Within r²SCAN+rVV10, the (11-20) surface plane of aluminum arsenide (AlAs) (P63mc, #186) is found to have an IP of 5.7 eV. Measurements on AlAs (F-43m) find an ionisation energy of 6 eV.
The (010) surface of Y2Pt (Pnma) was studied in r2SCAN, where its surface energy per unit area equals 1.1 J/m².
Within r2SCAN, Tl4Pa5O15 (P4/mmm, #123) is found to have a cell volume per atom of 17 Å3/atom.
Within HSE06, ScIn2(BO3)3 (P-3c1) is found to have a formation enthalpy of -2.5 eV per atom.
Within r²SCAN+rVV10, HfV2MoO10 (Pc, #7) is found to have a bulk elastic modulus of 42 GPa.
LaTa3O9 (Pnma, #62) was studied in r2SCAN, where its bulk elastic modulus equals 189 GPa.
LiGaZrSn2Ta2O13 (P21, #4) was studied in HSE06, where its theoretical minimum direct energy gap equals 5.43 eV, its theoretical Eg (with SOC) equals 5.39 eV, its density equals 7.14 g/cm³ and its E_hull (compound itself excluded from the hull) equals 56 meV atom⁻¹.
Within r2SCAN, the (112) surface plane of Hf4GaGe (I422, #97) is found to have a work function of 3.6 eV.
Within HSEsol, Ti(CO3)2 (P-3) is found to have a theoretical electronic band gap of 4.0 eV.
The (110) surface plane of Cu2HgSnSe3S (Cm, #8) was studied in r2SCAN, where its surface energy per unit area equals 0.4 J/m².
Within r²SCAN+rVV10, Ba5Bi3O (I4/mcm, #140) is found to have a bulk elastic modulus of 29 GPa.
Within r2SCAN, Fe10Si3Te3 (P21/m, #11) (remark: the magnetic order is undecided) is found to have a maximum atomic magnetic moment μ_max of 2.99 Bohr magnetons, a μ0M of 0.00 T, an absolute spin polarisation at the Fermi level of 0.00 % and a min(E_non-FM) − EFM of -2 meV per magnetic atom.